First-principles data

Within PBEsol + Landauer transport, P at the Σ = 9 (221)[1-10] symmetric tilt grain boundary in fcc Cu (substituting for Cu, 1.3 solute atoms per nm²) (remark: the same calculation in r2SCAN missed its lab check on pure metals' clean boundaries; may not be converged) is found to have an increase in resistance-area product over the clean boundary of 0.070 fΩ m², an AR of 0.316 fΩ m², a mean reflection coefficient for electrons of 26.5 % and a conductance per area from the Landauer formula of 0.8380 ×10¹⁵ S/m².
Within LAK + Landauer transport, interstitial C impurity in the Σ23 (5 -14 3)/(-5 -13 6) asymmetric boundary of bcc Mo, misorientation angle 40.5° (site ranked 61 of 82 from the most stable by a learned potential, 0.66 solute atoms per nm²) (remark: the same calculation in r2SCAN missed its lab check on pure metals' clean boundaries) is found to have an increase in resistance-area product over the clean boundary of 0.054 fΩ m², an AR of 1.03 fΩ m², a R̄ (incident from (5 -14 3) grain) of 55.1 %, a R̄ (incident from (-5 -13 6) grain) of 54.3 % and a conductance per area from the Landauer formula of 0.5313 ×10¹⁵ S/m².